compound	space group	case	method	result
SrMg2Ti2O7	Imm2	uniaxially strained by -3% along [100]	MACE-MPA-0 (machine-learned potential)	strain energy 5.550 meV per atom; stress along the uniaxial loading direction (positive for tension) -4.708 GPa
Rb2Sc2F4Br3Cl	I4mm	-4.5% (001) biaxial strain	DFT (r2SCAN)	strain energy 46.47 meV per atom; mean in-plane stress σ_∥ (positive = tensile) -7.279 GPa